Computed values

monolayer 1T-HfS2 (free-standing) containing NO_S / DFT-HSE06 / lowest-energy charge state for a mid-gap Fermi level -1 e / highest thermodynamically stable charge state 0.00 e / lowest stable charge state -1 e
antimony adatom on free-standing single-layer 1T-ZrS2 / r2SCAN+rVV10 (remark: a further charge may be stable) / lowest-energy charge state for a mid-gap Fermi level 1 e
Te-for-Se substitution in a suspended 2H Janus WSSe monolayer / rev-vdW-DF2 / lowest-energy charge state for a mid-gap Fermi level 0.00 e
N_ad on free-standing ML WSi2N4 / DFT-HSE06 / lowest-energy charge state for a mid-gap Fermi level -1 e / highest thermodynamically stable charge state 0.00 e / lowest stable charge state -1 e
interstitial B inside the layer in free-standing monolayer InSe / rev-vdW-DF2 / lowest-energy charge state for a mid-gap Fermi level 1 e
an adatom of Ni on free-standing monolayer SnSe (puckered) / dielectric-dependent range-separated hybrid r2SCAN / lowest-energy charge state for a mid-gap Fermi level 0.00 e / highest thermodynamically stable charge state 2 e / lowest stable charge state -1 e
an adatom of Ni on free-standing monolayer WS2 (2H) under 2% biaxial compression / dielectric-dependent range-separated hybrid r2SCAN (remark: a charge is only barely stable) / lowest-energy charge state for a mid-gap Fermi level 0.00 e / highest thermodynamically stable charge state 1 e / lowest stable charge state -1 e
Zr adsorbed on free-standing single-layer h-BN / DFT-HSE06 / lowest-energy charge state for a mid-gap Fermi level 0.00 e / highest thermodynamically stable charge state 1 e / lowest stable charge state -1 e